{"formula": "MoTi2Nb3", "sg": "Amm2", "case": "in the Nb3W2Mo lattice", "xc": "r2SCAN", "average nearest-neighbor distance ⟨dNN⟩ [Å]": 2.732, "average distance from the Ti site to its 8 nearest neighbors [Å]": 2.809}